[r²SCAN] ZnIn8Bi2 (Immm): bare conduction-electron plasma energy E_p = 5.62 eV, unscreened plasma energy (minimum over polarisation directions) = 5.33 eV, lowest plasmon frequency = 11.33 eV, plasmonic FOM (−Re ε/Im ε) at 633 nm = 1.4, solar energy absorption of an opaque layer = 18 %, visible light transmission (VLT) through a 10 nm film = 14 %
[r²SCAN] La2PdGa2 (No. 12): mean atomic volume = 24 Å³ per atom
[r²SCAN] Sr2Fe2OSe2F2 (No. 139): average Bader volume of Sr = 16.9 Å³, average Bader volume of Fe = 10.8 Å³, average Bader volume of O = 12.8 Å³, average Bader volume of Se = 29.7 Å³, average Bader volume of F = 13.8 Å³
[r²SCAN+rVV10] LiTlCdTe2 (No. 12): electric field gradient (EFG) V_zz at cadmium nuclei = 3.74 ×10²¹ V/m², quadrupole asymmetry parameter for cadmium = 0.57
[r²SCAN] Ti5ON4 (Immm): minimum titanium–nitrogen bond distance d_min = 2.06 Å, minimum titanium–oxygen bond distance d_min = 2.12 Å
[r²SCAN+rVV10] Ag3SnCl8 (No. 21): average Bader volume of Ag = 18.1 Å³, average Bader volume of Sn = 12.5 Å³, average Bader volume of Cl = 28.3 Å³
[r²SCAN] Sc5RhZn4 (No. 123): C_abs/V of a small sphere in water (400–700 nm) = 19 μm²/μm³, C_abs/V of a small sphere in water (700–1350 nm) = 8.1 μm²/μm³
[HSE06] Rb2HgMnCl6 (No. 225): maximum absolute local magnetic moment on Mn (atomic-sphere integration) = 4.44 μB